DFT results

CoPtNi₂Si₅ (#156) was studied in PET-OMat-S (machine-learned potential), where its softest optical mode frequency at q = 0 (negative if unstable) equals 62.33 1/cm. MgAgZn₂Te₄ (#40) was studied in HSEsol, where its volume equals 29.7 A^3/atom.